Simulation summary

NMe3 adsorbed on amorphous SiO2 with 4.1 Si-CH3 per nm², molecularly adsorbed at 0.69 per nm²
functional: r2SCAN+rVV10
remark: one small patch, and a learned potential made the glass
shortest nonbonded distance from adsorbate N to surface H: 2.32 Å

N2H4 on 1 ML H-capped Si(111) (one H atop each top Si), molecularly adsorbed at 0.87 per nm²
functional: r2SCAN+rVV10
shortest nonbonded distance from adsorbate N to surface H: 2.61 Å
largest change in N-H bond length on adsorption: 0.003 Å
largest change in N-N bond length on adsorption: -0.003 Å